Calculated properties

With r²SCAN, we obtain for a neutral O vacancy (site 3 of 5) in V2O5 (space group Cc) (28-atom cell) a net spin moment of the cell of 2 μB. With r²SCAN, we obtain for a neutral H vacancy (site 1 of 2) in RbH4VO2F4 (space group C2/c) (24-atom cell) a net spin moment of the cell of 3 μB and a largest spin moment on one atom of 1.581 μB. With vdW-DF-C09, we obtain for the Ti_{Ba}⁰ defect (site 1 of 2) in Ba₃Ti₂MnO₉ (space group P3̄m1) (45-atom supercell) (remark: doubtful: the moment doesn't fit the electron count, so bands are partly filled on this k-mesh) a net spin moment of the cell of 9.923 μB and a largest spin moment on one atom of 2.443 μB. Calculations on Hg₃Zn₅FeSe₉ (space group Cm) (short dopant–dopant distance) with PBEsol (remark: doubtful: the moment doesn't fit the electron count, so bands are partly filled on this k-mesh) yield a net spin moment of the cell of 8.222 μB and a largest spin moment on one atom of 3.260 μB.